DFT results

near-interface oxygen vacancy in a-Al2O3/a-SiO2, 5.2 Å into the amorphous Al2O3 from interface 1, at a site bonded to 4 Al | TASK (remark: one site in one model; a metastable level in HSE06; a nearby site is lower; a lower state of another sort isn't counted; includes a wider rearrangement of the stack; not converged with the cell's size; a lower structure may be missing; the same calculation in HSE06 missed its lab check) | (+2/+1) charge transition level above the a-Al2O3 VBM 4.25 eV